Computed values

At the HSE level, La6UO12 [R-3] shows a theoretical direct band gap of 3.755 eV and a hole conductivity effective mass (directional harmonic mean) of 3.181 m0.

According to mBJ, trigonal ScAgSe2 [P-3m1, trigonal] (+1.5% biaxial strain in the (10-10) plane) has a theoretical direct band gap of 1.762 eV.

At the HSE level, monoclinic Cd5Hg2STe6 [Cm, monoclinic] (+2.4% biaxial strain in the (001) plane) shows a theoretical direct band gap of 0.898 eV, a strain energy per atom of 5.964 meV/atom and an avg. in-plane stress (+ = tension) of 1.256 GPa.

According to HSE, anticotunnite Li2O (-1.5% uniaxial strain along [001]) has a theoretical direct band gap of 7.683 eV, a hole conductivity effective mass (directional harmonic mean) of 1.441 m0, a strain energy per atom of 1.013 meV/atom and a uniaxial stress (tension positive) of -2.135 GPa.

As measured, unstrained GeSe2 (P21/c) has a band gap of 2.5 eV (crystalline). At the r²SCAN level, orthorhombic GeSe2 [Fdd2, orthorhombic] (+3.6% shear strain between [100] and [010]) shows a theoretical direct band gap of 1.939 eV.

At the GFN1-xTB (tight binding) level, WMo2S2Se4 [Cm] (-3.6% biaxial strain in the (001) plane, other dimensions held) (remark: doubtful: it relaxed to a cell whose proportions differ from the given one's by over 8%) shows a theoretical direct band gap of 1.444 eV.

According to r²SCAN0, CdZn2Se2Te [P3m1] (on the lattice of MgZn2Se2Te) has a theoretical direct band gap of 1.768 eV.

According to GW (G0W0@HSE06), triclinic Sb2SnTeSe4 [P1, triclinic] has a theoretical direct band gap of 2.089 eV.

When In2Te3 (F-43m) is measured, the smallest direct gap is 1.14 eV (298 K). According to M06-SX, tetragonal In2Te3 [I41md, tetragonal] has a theoretical direct band gap of 2.139 eV and a median energy of optical excitations of 4.925 eV.

Measurements on LiBiO3 (Pccn) find a band gap of 1.63 eV. At the GW (G0W0@PBEsol) level, rhombohedral LiBiO3 [R3c, rhombohedral] shows a theoretical direct band gap of 1.780 eV.

At the HSE06+D3 level, CH4N2Te [Pnma] shows a theoretical direct band gap of 3.746 eV.

According to HSE, trigonal Zn3STe2 [P3m1, trigonal] (+0.5% uniaxial strain along [1-100]) has a theoretical direct band gap of 1.199 eV, a hole conductivity effective mass (directional harmonic mean) of 0.338 m0, a strain energy per atom of 0.111 meV/atom and a uniaxial stress (tension positive) of 0.332 GPa.

According to GGA-PBEsol, cubic Cs2TlAlCl6 [Fm-3m, cubic] has a theoretical direct band gap of 4.000 eV.

At the HSE level, CsVF6 [F-43m] shows a theoretical direct band gap of 5.225 eV.

At the GGA-PBEsol level, monoclinic CaBiTe2Br [C2/m, monoclinic] shows a theoretical direct band gap of 1.450 eV.

At the HSE level, monoclinic CuGaTeS [Cc, monoclinic] (+2% biaxial strain in the (001) plane, other dimensions held) shows a theoretical direct band gap of 1.525 eV and an avg. in-plane stress (+ = tension) of 2.445 GPa.